Computed values

[PBEsol on r²SCAN+rVV10 geometries] unsupported (001) nanosheet comprising 6 cationic layers of orthorhombic Pca21-HfO2, polar axis c, 1×2 cell, with 2 × (OH⁻ added on the positive face and H⁺ added on the negative face), doped with 2 N for O and 1 O vacancy per 52 Å² cell, dopants in the outermost cation layer at the polarization's negative face (remark: not checked against measurements): nitrogen doping energy ΔE for film + NH3 → doped film + H2O = 1.766 eV per N
[harmonic transition-state theory on r²SCAN+rVV10//rev-vdW-DF2] the reaction CH3CH(CH3)NCHCHNC(CH3)CH3* → CH3C(CH3)NCHCH* + CH3CH(CH3)N* on Al-terminated Ni2Al3(10-11) (remark: the same calculation in rev-vdW-DF2 missed its lab check on barriers): log10 of the forward rate coefficient in s⁻¹ at 200 °C = 0.8, log10 of the forward rate coefficient in s⁻¹ at 300 °C = 3.0, log10 of the forward rate coefficient in s⁻¹ at 400 °C = 4.5, log10 of the reverse rate coefficient in s⁻¹ per surface site at 300 °C, for unit coverages of the reacting species = -3.3
[PBE0-D3(BJ) on r²SCAN+rVV10 geometries] SiO2 (amorphous, densified), reaction Si-O + NH3 → Si-NH2 + H-O of one molecule with one Si-O bond, one site picked for a low-lying product, d(Si–O) = 1.63 Å, ∠Si–O–Si = 138°, attacked Si bound to 4 O, leaving O to 2 Si (remark: not checked against measurements; the glass is a bond-switching model; other bonds change too): insertion energy of the intact molecule from the gas phase to a site beside the bond in the empty glass = 0.26 eV
[r2SCAN meta-GGA] AlRu (Pm-3m), vacancy-mediated migration of cadmium, Ru-site species + V_Ru pair, chemical-potential range cut off by elemental precipitation or spontaneous vacancies, stability against other compounds not imposed (remark: this method missed its lab check; an upper bound; diffusion in real samples may be far faster): Q with thermal equilibrium vacancies (Ru-rich limit) = 3.89 eV, Q with thermal equilibrium vacancies (Al-rich limit) = 2.47 eV
[optB88-vdW//rev-vdW-DF2] HCHO(ads) → HCO(ads) + H(ads) on Mo(110) at a (CH3)3CN precoverage of 2.9 nm⁻², slab cell with a surface area of 1.75 nm² (remark: the same calculation in rev-vdW-DF2 missed its lab check on clean surfaces' barriers): barrier height from the adsorbed reactant to the transition state = 0.38 eV, activation energy of the reverse reaction from the separately adsorbed products = 0.76 eV
[transition-state theory with Eckart tunneling on ωB97M-V//ωB97X-D3(BJ)] gas-phase abstraction Rh(EtCp)(cod) + H → Rh(cyclo[C(CH2CH2)CHCHCHCH])(cod) + H2, cod: 1,5-cyclooctadiene (remark: not checked against measurements): log10(k∞/cm³ molecule⁻¹ s⁻¹) at 100 °C = -16.0, log10(k∞/cm³ molecule⁻¹ s⁻¹) at 200 °C = -15.0, log10(k∞/cm³ molecule⁻¹ s⁻¹) at 300 °C = -14.2, log10(k∞/cm³ molecule⁻¹ s⁻¹) at 400 °C = -13.7
[PBEsol ΔSCF on r²SCAN+rVV10 geometries] clean (010)-oriented NiSi surface (Pnma convention, b shorter than a and c), O atom (bonded to C; O-C 1.19 Å; one of 2 alike) of intact adsorbed dicobalt hexacarbonyl tert-butylacetylene, surface coverage 0.44 nm⁻² (remark: not checked against measurements; the thin slab distorts; the surface is metastable, as it has a lower form; partly dissociated, with a bond stretched by over 18%; a bond of the surface opens): ΔEB(O 1s) + Φ(adsorbate-free surface), relative to gaseous Co2(CO)6(HC≡CtBu), O bonded to C = -3.93 eV
[harmonic transition-state theory on RPBE//rev-vdW-DF2] HCHO(ads) → HCO(ads) + H(ads) on Ru(0001) at a CH2CHCH2 precoverage of 2.9 nm⁻², slab cell with a surface area of 1.02 nm² (remark: any barrier to entering the layer is left out): log₁₀ of the reaction probability per gas-surface collision at 300 °C, without blocking by the layer = -1.5
[r2SCAN meta-GGA] beta-Ga2O3, defect pair of an oxygen vacancy and calcium on the gallium site (VO–CaGa), charge-state-specific ground-state geometry (remark: its two charges lie on unlike sites or axes; one charge would lose its carrier to a band; not checked against measurements): trap level Et − Ev (+2/+1) = -0.27 eV, dε(+2/+1)/dP, referenced to the VBM = 25 meV/GPa, pressure derivative of the (+2/+1) level depth below the conduction-band minimum = 20 meV/GPa
[PBEsol ΔSCF on HSE06 geometries] (001)Si/HfO2 structure, O atom (bonded to 2 Hf at 1.94 to 1.96 Å with an angle of 136°; 2.5 Å from the defect's centre; 7.0 Å into the amorphous HfO2 from the other interface) at an O vacancy (charge +2; 6.6 Å into the amorphous HfO2 from the interface) in a stack (remark: atoms' shifts narrowly missed their lab check; one small model of the interface): O 1s binding energy shift relative to the average inside the defect-free amorphous HfO2 = -0.39 eV, O 1s core-level shift in the initial-state approximation, relative to the average for atoms inside the amorphous HfO2 in the absence of the defect = -0.31 eV, ΔBE(O 1s), final-state component, w.r.t. avg. BE inside defect-free a-HfO2 = -0.08 eV
[transition-state theory on r²SCAN+rVV10] a single Hf adatom at a B step (with a triangular microfacet) of Al(111) (remark: this method missed its lab check on barriers; the adatom is metastable, as it's lower once it enters or rearranges the surface): terrace hopping rate per path at 25 °C = 2.2e+08 s⁻¹, terrace hopping rate per path at 100 °C = 1.4e+09 s⁻¹, terrace hopping rate per path at 250 °C = 1.1e+10 s⁻¹, terrace hopping rate per path at 400 °C = 3.4e+10 s⁻¹
[HISS] an O vacancy with 2 Al in place of 2 Hf beside it near the interface of amorphous HfO2 on amorphous In2O3, 1.0 Å into the amorphous HfO2 from interface 1 (remark: one site in one model; a metastable level in HSE06; involves a charge at which the stack's own anions bond to each other; the same calculation in HSE06 missed its lab check): E(+2/+1) − EV, with EV of amorphous In2O3 = 2.01 eV